| Crystal | Space group | Case | Theory | EA [eV] | measured |
|---|---|---|---|---|---|
| PbSb2O6-type SrSb2O6 | P-31m | (10-11) surface, 14.0 Å film | HSE06@PBE | 4.24 | - |
| Ge4SSe2Te | - | atomically thin sheet | PBE | 3.37 | - |
| ReLi2Cl6 | #148 | atomically thin sheet, layer number N = 1 | HSE06@PBE | 4.59 | - |
| wurtzite InSb(11-20) | - | 11.7-Å-thick slab | PBE+D3 | 3.89 | InSb (F-43m): electron affinity = 4.57 eV |